Computed values

formula  space group  case  method  remark  γ_surf [J m-2]
In2SeS  Pmn21  (100) surface, 10.1 Å film  GGA-PBEsol  -  0.54
Au4Ag5In  C2/m  (1 0 0) facet, thickness t = 7.2 Å  r²SCAN+D3(BJ)-ATM  -  1.27
Ba2ZnAl  R3m  (11-20) facet, thickness t = 8.9 Å  r2SCAN meta-GGA  -  0.52
TaRuRhGa  I-4m2  (1 0 0) facet, thickness t = 10.3 Å  r²SCAN+SOC  -  2.58
EuCdPb  P63mc  (11-20) facet, thickness t = 10.0 Å  PET-OMat-S (machine-learned potential)  -  0.58
La3CoGa3Ge2  P-62m  (10-10) facet, thickness t = 18.6 Å  HSE06 hybrid DFT  doubtful: it includes the strain energy of another functional's geometry  0.95
SrPdAs  P63/mmc  (11-20) facet, thickness t = 6.4 Å  HSE06 hybrid DFT  doubtful: it includes the strain energy of another functional's geometry  1.01
Bi2Se2Te  Immm  (010) surface, 8.7 Å film  PET-OMat-S+D3(BJ) (machine-learned potential)  -  0.36
MgTi2Nb  P4/mmm  (1 1 0) facet, thickness t = 11.7 Å  HSE06 hybrid DFT  doubtful: it includes the strain energy of another functional's geometry  1.82
Ta3WRu2  Imma  (0 0 1) facet, thickness t = 20.1 Å  r²SCAN+D3(BJ)-ATM  -  3.23
Sr2Pt2Al3  C2/m  (001) surface, 6.5 Å film  GGA-PBEsol  -  1.24
V2MoAu  P4/mmm  (1 1 0) facet, thickness t = 4.4 Å  PET-OMat-S (machine-learned potential)  -  1.81
BaMg2Au  R3m  (11-20) facet, thickness t = 7.2 Å  GGA-PBEsol  -  0.63
TaWN2  Cmc21  (0 1 0) facet, thickness t = 8.7 Å  HSE06 hybrid DFT  doubtful: it includes the strain energy of another functional's geometry  2.38
Zr3RuRh2  P-3m1  (10-10) surface, 15.9 Å film  r2SCAN meta-GGA  -  1.77
K3Sb2  C2/c  (1 1 0) facet, thickness t = 12.9 Å  r2SCAN meta-GGA  -  0.24